Calculated properties

formula  symmetry  functional  enthalpy of formation [eV per atom]
Ba3Pt  Cmmm  r²SCAN  -0.53
ScInN2  Pmc21  r²SCAN  -0.99
Ga2GeSe  P-4m2  r2SCAN+rVV10  -0.32
CuHg2InSe4  I-42m  r2SCAN+rVV10  -0.38